Computed values

crystal & system & theory & remark & shortest adsorbate–surface Cl–Al distance [Å] & shortest adsorbate–surface B–F distance [Å] & largest B-Cl bond length change upon adsorption [Å] \\
\hline
BCl$_3$ adsorbed on fluorinated α-Al$_2$O$_3$(0001) with 5.1 terminal F and 5.1 bridging F per nm² & adsorbed without dissociation, 0.73/nm² & r2SCAN+rVV10 & at best metastable, as a reacted form is lower in r2SCAN+rVV10 & 2.29 & 1.56 & 0.259 \\